Simulation summary

- Hf3ZrS2Se6 (space group Pm, No. 6): TPSS electron effective mass m* 0.47 m₀
- NiAgF2 (space group R-3m, No. 166), (11-20) facet, 8.7 Å thick: AM05 (remark: doubtful: it includes the strain energy of another functional's geometry) surface energy 0.62 J m-2
- CsRbV2N4 (space group F-43m, No. 216): DFT-PBEsol (remark: doubtful) E_f -0.88 eV atom⁻¹
- Ta3Cr (space group P4/mmm, No. 123): AM05 average DOS within approximately ±0.4 eV of the Fermi level 1.150 states/eV per atom
- Mg2Pd5Ag5 (space group C2/m, No. 12): vdW-DF-C09 (remark: doubtful: it includes the strain energy of another functional's geometry) E_f -0.26 eV atom⁻¹
- MgScPtAu (space group F-43m, No. 216), Ag_Au, substituted fraction x = 1/16: DFT-PBEsol average DOS within approximately ±0.4 eV of the Fermi level 0.497 states/eV per atom
- Pd2Te3 (space group P-3m1, No. 164), neutral V_Pd (7-fold site), supercell of 30 atoms, under tellurium-rich conditions: PET-OMAD-S (machine-learned potential) E_form 0.28 eV
- Ra2FeTaO6 (space group Fm-3m, No. 225), neutral V_Fe, periodic cell with 40 atoms: MS1 (remark: not the ground state; doubtful: the moment doesn't fit the electron count, so bands are partly filled on this k-mesh) total spin moment per cell 14.33 μB, largest atomic spin magnetic moment 3.849 μB
- Ta4Mo2C5 (space group C2, No. 5): PET-MAD-S 1.6 (machine-learned potential) polycrystalline shear wave velocity 2.820 km/s, Debye temperature (elastic) 411.8 K
- PbClI (space group P3m1, No. 156), two-dimensional crystal, 3-layer: vdW-DF-cx energy of cleavage 0.28 J m-2
- CsTlO2 (space group C2/m, No. 12): DFT (r2SCAN) c44 24.47 GPa, VRH Poisson's ratio 0.370, polycrystalline longitudinal sound velocity 3.642 km/s, polycrystalline shear wave velocity 1.656 km/s, Debye temperature (elastic) 210.5 K
- Ag2PbBr4 (space group C2/m), (110) surface, 4.2 Å film: SG4 ionisation energy 6.11 eV